Crystal, Space group, System, Method, Remark, Mean electron mass [m_e]
beryllium diphosphide, "P2₁/c, no. 14", at 10 GPa, DFT-PBEsol, doubtful, 0.40
wurtzite-derived Mg₂PN₃, -, -, DFT (r2SCAN), -, 0.40